DFT results

Calculations on DyGaTe in P-3m1 with r2SCAN+rVV10 yield a density of 7.04 g/cm3, an energy relative to the most stable decomposition products of 194 meV atom⁻¹ and a total density of states (TDOS) at EF of 0.25 per eV per atom. With r²SCAN, we obtain for Hf3Sn in P6_3/mmc a density of 12.65 g/cm3, an energy relative to the most stable decomposition products of 36 meV atom⁻¹, a cohesive energy Ec of 5.84 eV/atom and a total density of states (TDOS) at EF of 0.68 per eV per atom. Calculations on ordered Ga0.25Al0.75N in Pm with r²SCAN yield a density of 4.03 g/cm3, an energy relative to the most stable decomposition products of 4 meV atom⁻¹ and a cohesive energy Ec of 5.48 eV/atom. With optB86b-vdW, we obtain for HfGeSi in Cmcm a density of 9.08 g/cm3, an energy relative to the most stable decomposition products of 8 meV atom⁻¹ and a total density of states (TDOS) at EF of 0.24 per eV per atom. With r²SCAN, we obtain for RhIrSb2S2 in P2_1 a density of 8.94 g/cm3, an energy relative to the most stable decomposition products of -1 meV atom⁻¹ and a cohesive energy Ec of 4.56 eV/atom. When Ga (Cmce) is measured, the cohesive energy is 2.78 eV per atom (0 K). When Ga (complex, Cmce) is measured, the density is 5.91 g/cm³ (298 K). With r²SCAN, we obtain for Ga in Ibam (spin-restricted) a density of 6.33 g/cm3, a cohesive energy Ec of 2.73 eV/atom and a total density of states (TDOS) at EF of 0.33 per eV per atom. Calculations on KSbP2S6 in P2_1 with r2SCAN+rVV10 yield a density of 2.82 g/cm3, an energy relative to the most stable decomposition products of -28 meV atom⁻¹ and a cohesive energy Ec of 3.51 eV/atom. With r2SCAN+rVV10, we obtain for Sm2Hg2W3O12(SO4) in P1 a density of 7.05 g/cm3 and an energy relative to the most stable decomposition products of 48 meV atom⁻¹.